First-principles data

According to DFT-PBE, KLiNb2O6 [R3, rhombohedral] (-2% biaxial strain in the (0001) plane) has a strain energy per atom of 9.584 meV per atom and a half-trace of the in-plane stress tensor (compression negative) of -4.824 GPa.
According to PBE0, W2MoSi6 [C222] (-0.5% biaxial strain in the (001) plane) (remark: doubtful: it includes the strain energy of another functional's geometry) has a strain energy per atom of 0.280 meV per atom.